Computed values

Al2SnTe [I-42d]; r²SCAN+rVV10 shifted to the HSE06 gap; long-wavelength limit of the optical refractive index n∞ 3.30; ε_inf 10.9; refractive index n (λ = 589 nm) 4.30; long-wavelength Δn 0.032; Δn at 589 nm 0.196; E_onset (direct absorption, α = 1/μm) 1.97 eV